Calculated properties

GGA-PBE predicts that Ca2PbF6 in #164 has a computed Eg of 4.83 eV.
r²SCAN predicts that Na4CuPdF8 in #2 (remark: doubtful: two programs disagree under PBEsol) has a computed Eg of 1.17 eV.
GGA-PBEsol gives neutral V_Hf (next to 1 S, 3 Se and 2 Te) in a sheet of Hf3S2Se2Te2 (27-atom cell) an electron work function of 5.66 eV.
GGA-PBE predicts that a (010) film of TiSi (about 8 Å thick, with Zr for the outermost Ti) has an average nearest-neighbour interatomic distance of 2.647 Å, a vertical height h between the lowest and highest atoms of 7.016 Å and a separation between a replacement atom and the closest atom in the rest of the thin film of 2.662 Å.
PET-MAD-S 1.6 (machine-learned potential) gives Zr2CN in #166 an average volume per atom of 12.6 Å3/atom.
GGA-PBEsol gives CrF2(010) in #14 (9.3 Å film) a surface energy σ of 0.89 J/m².
GGA-PBE predicts that ZnTe (remark: doubtful) has an average high-frequency dielectric constant of 9.171. Experiment gives ZnTe (F-43m) an electronic permittivity of 7.3 (cubic, 300 K).
GGA-PBE predicts that Ti_Y in YSc2N3 in #47 (1 in 4) (remark: doubtful: it includes the strain energy of another functional's geometry) has a ΔE_sub of -0.49 eV.